Calculated properties

RhSi (space group No. 62), vacancy-assisted molybdenum migration, Rh sublattice, paired with V_Rh, lattice parameters b < a < c, rich limits at the elemental references or the onset of spontaneous vacancy formation, other compounds not considered
functional: RPBE on r2SCAN geometries
remark: the same calculation in r2SCAN missed its lab check; an upper bound; diffusion in real samples may be far faster
activation energy of diffusion with equilibrium vacancies (Rh-rich): 5.05 eV
activation energy of diffusion with equilibrium vacancies (Si-rich): 3.47 eV